Calculated properties

According to transition-state theory on r2SCAN+rVV10 (no better than guessing on published processes), the initial uptake of (cyclopentadienyl)tris(dimethylamido)hafnium after the inhibitor trimethoxy(propyl)silane (100 Pa; a layer with a one-molecule gap in each cell wherever it stays) on clean tungsten (110) versus OH-terminated amorphous SiO2 (4.1 OH/nm²) (P_prec = 10 Pa) (remark: this method missed its lab check on sticking probabilities; first steps on ideal surfaces, not a film's selectivity; one patch of a glass that a learned potential made; the slab has a lower form; this approach missed its lab check on selectivity) has a lg of the substrate-to-substrate uptake rate ratio, W(110) divided by SiO2, T = 150 °C of 0.0.